Calculated properties

HISS gives monoclinic YScNb$_{3}$C$_{4}$ [Cm] ((001)-plane biaxial strain: -2.4%) a density of states within about 0.2 eV of the Fermi energy of 0.217 states/eV per atom.
DFT (LDA) predicts that γ-TiAl (under uniaxial strain of +2.25% in the [110] direction) has a density of states within about 0.2 eV of the Fermi energy of 0.920 states/eV per atom, an average Fermi velocity of 3.630 10⁵ m/s, an energy relative to the unstrained structure of 2.660 meV per atom and a stress along the uniaxial loading direction (positive for tension) of 2.748 GPa.
DFT-PBEsol predicts that tetragonal CaFeNiSi$_{2}$ [I$\bar{4}$m2] ((001)-plane biaxial strain: -2%) has a density of states within about 0.2 eV of the Fermi energy of 0.453 states/eV per atom, an energy relative to the unstrained structure of 9.569 meV per atom and a mean in-plane normal stress in the tension-positive convention of -5.209 GPa.
DFT-PBEsol gives tetragonal Sr$_{2}$Pt$_{3}$LiAs$_{4}$ [P$\bar{4}$m2] a density of states within about 0.2 eV of the Fermi energy of 0.349 states/eV per atom.